crystal, system, functional, remark, "E_sol (NH3 in, H2O out) [eV per N]", ΔE_vac(doped) − ΔE_vac(undoped) with ΔE_vac taken as dopant-side face minus far face [eV]
"slab model of the monoclinic HfO2 (-111) surface (P21/c, free-standing, 6 cation layers)", "bare, doped with 2 N for O and 1 O vacancy per 44 Å² cell, dopants in the second cation layer", LDA on r²SCAN+rVV10 geometries, not checked against measurements, 3.104, 0.29
freestanding (101)-oriented tetragonal Hf0.5Zr0.5O2 (P42/nmc) thin film with a thickness of 6 cation layers, "indexed on a 3.6 × 3.6 × 5.2 Å cell, Hf and Zr in alternate planes, bare, doped with 2 N for O and 1 O vacancy per 45 Å² cell, dopants in the second cation layer", r²SCAN+rVV10, not checked against measurements; the doped film is only metastable, 2.413, -1.02